Formula	Symmetry	Method	Result
Ca4Cu3AuGa2	Cm, monoclinic	MS0	DOS near EF (about ±0.2 eV) 0.503 states/eV per atom
VWSe3Te	P3m1, trigonal	r²SCAN+D3(BJ)	ρ_calc 7.667 g cm⁻³; mean distance to the closest neighbouring atom 2.540 angstrom; unit-cell parameter a 3.368 angstrom; lattice parameter c 13.21 angstrom; V-site bond length averaged over the 6 nearest neighbours 2.572 angstrom